## BAs [F-43m], interstitial He at the coherent twin boundary on (111), a rotation twin, charge 0, relative to its lowest site in the bulk
r2SCAN (VASP) results
remark: not checked against measurements
site energy at 0.1 Å from the fault center toward the anion face, next to 3 B and 3 As: -0.426 eV
relative energy of the site coordinated by 4 B, 2.4 Å from the fault centre towards the cation-terminated face: 0.015 eV
relative energy of the site coordinated by 4 B, 5.2 Å from the fault centre towards the cation-terminated face: 0.000 eV
relative energy of the site coordinated by 4 As, 5.9 Å from the fault centre towards the cation-terminated face: 0.283 eV
E<sub>site</sub> (8.0 Å from the fault midplane toward the anion face, neighbors: 4 As): 0.282 eV

## Ag [Fm-3m], Bi on Ag's site at the coherent twin boundary on (111), ΔE = E(site) − E(bulk site)
PBEsol on rescaled r2SCAN geometries (VASP) results
remark: not checked against measurements
site energy at 0.0 Å from the fault center (hexagonal stacking): -0.043 eV
site energy ΔE in a cubic (ABC) stacking environment, 2.4 Å from the central plane of the planar defect: -0.031 eV

## GaP [F-43m], Sb on Ga's site at the coherent twin boundary on (111), rotation-type twin, net charge 0, vs. the equivalent bulk site
r2SCAN (VASP) results
remark: not checked against measurements
site energy at 1.2 Å from the fault center toward the anion face (hexagonal stacking): -0.067 eV
E<sub>site</sub> at d = 2.0 Å from the fault center (cation-face side, cubic layer): -0.207 eV
relative energy of the site in a cubic-stacked layer 4.3 Å from the fault centre towards the anion-terminated face: 0.021 eV
E<sub>site</sub> at d = 5.1 Å from the fault center (cation-face side, cubic layer): 0.005 eV
relative energy of the site in a cubic-stacked layer 7.5 Å from the fault centre towards the anion-terminated face: 0.001 eV

## Ru [P6<sub>3</sub>/mmc], solute Mn on the (0001) surface, unreconstructed, B-type step (close-packed, triangular microfacet) on the vicinal (01-19) surface, mean terrace width 10.5 Å, alternating A and B steps, one Mn per 8.1 Å of step edge, relative to Mn substituting for a surface-layer Ru atom at the terrace centre
RPBE on rescaled PBEsol geometries results
remark: not checked against measurements; a single point with large forces left, so relaxing it would change the energy
E<sub>site</sub> (solute replacing Ru at the step edge): -0.12 eV
site energy for substitution of a top-layer Ru atom at the foot of the step: 0.25 eV
relative energy of the step-bound adatom configuration (additional Ru atom taken at the bulk energy per atom): 0.14 eV
site energy as a terrace adatom (extra Ru atom referenced to the bulk): 0.68 eV